With DFT-r2SCAN, we obtain for Ca6IrPt (space group P-31c) an ε′(633 nm) of -5.7 and an optical dielectric constant (imaginary part, 633 nm) of 8.2.
With DFT-r2SCAN, we obtain for Ti4CoZn (space group P4/mmm, No. 123) an ε′(633 nm) of 1.5 and an optical dielectric constant (imaginary part, 633 nm) of 30.
With DFT-r2SCAN, we obtain for ScMgSn4 (space group I4/mcm, No. 140) an ε′(633 nm) of -5.9 and an optical dielectric constant (imaginary part, 633 nm) of 21.
Calculations on La3Ni2Rh2Ge4 (space group Immm, No. 71) with DFT-r2SCAN yield an ε′(633 nm) of 3.9 and an optical dielectric constant (imaginary part, 633 nm) of 15.
With DFT-r2SCAN, we obtain for ZrVFe (space group Imma, No. 74) an ε′(633 nm) of -2.6 and an optical dielectric constant (imaginary part, 633 nm) of 32.
With DFT-r2SCAN, we obtain for ZrTi2Co (space group Pnma, No. 62) an ε′(633 nm) of 6.9 and an optical dielectric constant (imaginary part, 633 nm) of 29.
Calculations on MgPdAuZn (space group Pmmm, No. 47) with DFT-r2SCAN yield an ε′(633 nm) of -9.4 and an optical dielectric constant (imaginary part, 633 nm) of 9.5.
With DFT-r2SCAN, we obtain for BaNi4In6 (space group I-42m, No. 121) an ε′(633 nm) of 2.0 and an optical dielectric constant (imaginary part, 633 nm) of 28.
Calculations on Pd5Au4In (space group P4/mmm, No. 123) with DFT-r2SCAN yield an ε′(633 nm) of -9.9 and an optical dielectric constant (imaginary part, 633 nm) of 16.
With DFT-r2SCAN, we obtain for Ca2MgPt2Ge3 (space group Cm) an ε′(633 nm) of 0.46 and an optical dielectric constant (imaginary part, 633 nm) of 16.
With DFT-r2SCAN, we obtain for HfPd2Cu (space group P4/mmm) an ε′(633 nm) of 5.6 and an optical dielectric constant (imaginary part, 633 nm) of 19.
With DFT-r2SCAN, we obtain for La4Pt3 (space group R-3c, No. 167) an ε′(633 nm) of -8.4 and an optical dielectric constant (imaginary part, 633 nm) of 15.
With r²SCAN+rVV10, we obtain for La8As3SeS4 (space group R-3m, No. 166) an ε′(633 nm) of 3.2 and an optical dielectric constant (imaginary part, 633 nm) of 1.4.
Calculations on Y3MgRhIr2In2 (space group Amm2) with DFT-r2SCAN yield an ε′(633 nm) of -0.82 and an optical dielectric constant (imaginary part, 633 nm) of 16.
Calculations on Sc4AgZn3 (space group R-3m, No. 166) with DFT-r2SCAN yield an ε′(633 nm) of 0.69 and an optical dielectric constant (imaginary part, 633 nm) of 14.
Calculations on SmPdGa (space group Pnma, No. 62) with DFT-r2SCAN yield an ε′(633 nm) of -4.6 and an optical dielectric constant (imaginary part, 633 nm) of 14.
With DFT-r2SCAN, we obtain for CaY4Au5 (space group P4/mmm, No. 123) an ε′(633 nm) of -5.0 and an optical dielectric constant (imaginary part, 633 nm) of 5.6.
With DFT-r2SCAN, we obtain for PtAg6Au8 (space group R-3, No. 148) an ε′(633 nm) of -10 and an optical dielectric constant (imaginary part, 633 nm) of 9.9.
Calculations on Ca3Ag4 (space group R-3, No. 148) with DFT-r2SCAN yield an ε′(633 nm) of -13 and an optical dielectric constant (imaginary part, 633 nm) of 9.2.
Calculations on PdPt7Bi2P2 (space group I4/mmm, No. 139) with DFT-r2SCAN yield an ε′(633 nm) of -9.3 and an optical dielectric constant (imaginary part, 633 nm) of 19.
Calculations on Ca2Mg (space group I4/mmm) with DFT-r2SCAN yield an ε′(633 nm) of -9.3 and an optical dielectric constant (imaginary part, 633 nm) of 4.5.
Calculations on Ta5Ge3 (space group I4/mcm) with DFT-r2SCAN yield an ε′(633 nm) of 5.8 and an optical dielectric constant (imaginary part, 633 nm) of 26.
Calculations on CaRhPdSn2 (space group P4/nmm) with DFT-r2SCAN yield an ε′(633 nm) of -8.9 and an optical dielectric constant (imaginary part, 633 nm) of 16.
Calculations on Ca7Mg3 (space group C2/m, No. 12) with DFT-r2SCAN yield an ε′(633 nm) of -9.1 and an optical dielectric constant (imaginary part, 633 nm) of 5.2.